Calculated properties

| compound | symmetry | system | functional | remark | result | measured |
|---|---|---|---|---|---|---|
| TaMo6 | Fmmm | ε_[010] = +1%, uniaxial | PBE | - | density of states within about 0.2 eV of the Fermi energy 0.540 states/eV per atom; σ_uniaxial (tensile > 0) 2.796 GPa | - |
| CuPF4 | Cmmm | under 12 GPa pressure | PBE+D4 | - | density of states within about 0.2 eV of the Fermi energy 0.438 states/eV per atom; spin polarization near E_F -67.69 %; highest spin magnetic moment among all atomic sites 0.223 Bohr magnetons | - |
| Hf2Ti3N5 | C2/m | +0.75% uniaxial strain along [001] | PBE | - | density of states within about 0.2 eV of the Fermi energy 0.401 states/eV per atom; energy relative to the unstrained structure 0.620 meV/atom; σ_uniaxial (tensile > 0) 2.590 GPa | - |
| LiNbO3-type MnSnO3 | - | (0001) in-plane biaxial strain of +1% | PBEsol | doubtful | density of states within about 0.2 eV of the Fermi energy 0.086 states/eV per atom | - |
| TaGeSi | Fdd2 | - | SCAN | - | density of states within about 0.2 eV of the Fermi energy 0.268 states/eV per atom | - |
| Ta2NbSi6 | C222 | - | PBE | - | density of states within about 0.2 eV of the Fermi energy 0.373 states/eV per atom | - |
| CsCl-type RuSi | Pm-3m | - | LDA | doubtful | density of states within about 0.2 eV of the Fermi energy 0.125 states/eV per atom | - |
| IrAg | Cmmm | lattice fixed to that of IrCu | PBEsol | - | density of states within about 0.2 eV of the Fermi energy 0.935 states/eV per atom; average band velocity magnitude at E_F 4.616 10⁵ m/s | - |
| NiAs-type TiTe | - | - | LDA | - | density of states within about 0.2 eV of the Fermi energy 0.677 states/eV per atom; average band velocity magnitude at E_F 2.450 10⁵ m/s | - |
| TaWRu3Co3 | P4mm | -1.5% biaxial strain in the (001) plane | PBEsol+SOC | - | density of states within about 0.2 eV of the Fermi energy 0.846 states/eV per atom | - |
| WReSe4 | P-6m2 | under 3 GPa pressure | r2SCAN | - | density of states within about 0.2 eV of the Fermi energy 0.498 states/eV per atom | - |
| face-centered cubic Pt | - | - | PBE | - | density of states within about 0.2 eV of the Fermi energy 1.893 states/eV per atom; average band velocity magnitude at E_F 4.003 10⁵ m/s; VRH shear modulus G 55.66 GPa; Young's modulus (Voigt–Reuss–Hill average) 155.3 GPa; elastic tensor component C11 302.6 GPa; elastic tensor component C12 217.6 GPa | shear modulus = 61 GPa (fcc, commercial purity), Young's modulus = 170 GPa (fcc), C11 = 347 GPa (cubic, single crystal, 298 K), C12 = 250 GPa (single crystal) |
| CuI2 | - | two-dimensional (2D) nanosheet | PBEsol | - | density of states within about 0.2 eV of the Fermi energy 0.762 states/eV per atom | - |
| VPS4 | - | two-dimensional (2D) nanosheet | LDA | - | density of states within about 0.2 eV of the Fermi energy 0.410 states/eV per atom | - |
| FeMn | Pm-3m | - | LDA | - | density of states within about 0.2 eV of the Fermi energy 1.202 states/eV per atom; average band velocity magnitude at E_F 2.980 10⁵ m/s; spin polarization near E_F 48.52 %; highest spin magnetic moment among all atomic sites 1.688 Bohr magnetons | - |
| TiMoCS | P-6m2 | - | PW91 | - | density of states within about 0.2 eV of the Fermi energy 0.467 states/eV per atom | - |
| CoCuAl | Imma | under 12 GPa pressure | PBE | - | density of states within about 0.2 eV of the Fermi energy 0.578 states/eV per atom; spin polarization near E_F -33.65 %; highest spin magnetic moment among all atomic sites 0.862 Bohr magnetons | - |
| TiMoSi2 | Pmn21 | shear strain of +4.5% between the [001] and [100] directions | vdW-DF2 | - | density of states within about 0.2 eV of the Fermi energy 0.515 states/eV per atom | - |
| TiWRu2 | P4/mmm | on the lattice of TiNbRu2 | AM05 | - | density of states within about 0.2 eV of the Fermi energy 0.915 states/eV per atom; average band velocity magnitude at E_F 3.263 10⁵ m/s | - |
| NiAs-type ScTe | P63/mmc | (0001) in-plane biaxial strain of +1% | SCAN | - | density of states within about 0.2 eV of the Fermi energy 0.670 states/eV per atom | - |
| TiNbN2 | P-6m2 | +2% uniaxial strain along [0001] | LDA | - | density of states within about 0.2 eV of the Fermi energy 0.436 states/eV per atom; average band velocity magnitude at E_F 3.691 10⁵ m/s | - |
| FePtPdNi | Pmmm | - | r2SCAN | - | density of states within about 0.2 eV of the Fermi energy 0.628 states/eV per atom; average band velocity magnitude at E_F 3.716 10⁵ m/s; spin polarization near E_F -59.15 %; highest spin magnetic moment among all atomic sites 3.452 Bohr magnetons | - |
| VSn2S6 | P-3m1 | ε_[0001] = +3%, uniaxial | LDA (VWN) | - | density of states within about 0.2 eV of the Fermi energy 0.286 states/eV per atom; spin polarization near E_F 89.61 %; highest spin magnetic moment among all atomic sites 1.050 Bohr magnetons | - |
| CoSi2 | P6/mmm | under 4 GPa pressure | WC | - | density of states within about 0.2 eV of the Fermi energy 0.922 states/eV per atom; average band velocity magnitude at E_F 3.761 10⁵ m/s | - |